First-principles data

[r²SCAN+rVV10] RuAu2O6 (space group P2_1/c): atomic volume = 11.9 A^3/atom
[r²SCAN] Cu3SrO3 (space group P1): maximum local magnetic moment = 0.36 μB, μ_0M_s = 0.00 T, energetic preference for ferromagnetism over the lowest-lying alternative ordering = -4 meV per magnetic atom